First-principles data

Task: estimate the OFR2 result for MgZrPdCu (No. 216).
Answer: formation energy -0.41 eV/atom

Task: estimate the DFT (r2SCAN) result for Ba2ScO3F (P4/nmm) (-0.8% uniaxial strain along [001]).
Answer: volume 16.7 Å³/atom

Q: What does DFT (r2SCAN) give for HgIn4P4Se (No. 160)?
A: The lowest optical phonon at the zone centre (negative if imaginary) is 21.60 cm⁻¹.

Task: estimate the hybrid DFT (HSE06) result for NbVW (No. 74).
Answer: elastic Debye temperature 388.2 K

Q: What does DFT (r2SCAN) give for B6PAs3Sb2 (P3m1)?
A: The formation energy is 0.08 eV/atom.

Q: What does hybrid DFT (HSE06) give for AgZn2GaSe4 (I-42m) (+2.4% uniaxial strain along [110])?
A: The calculated band gap is 1.72 eV.

Q: What does hybrid DFT (HSE06) give for AgCu2 (No. 139)?
A: The calculated band gap is 0.00 eV.

Task: estimate the DFT (PBEsol) result for TaTiSi (No. 63).
Answer: formation energy -0.55 eV/atom